First-principles data

Crystal & Symmetry & Method & Surface energy [J/m2] \\
\hline
LaCo2H6(112) surface & Cmmm, No. 65 & DFT (r2SCAN) & 1.11 \\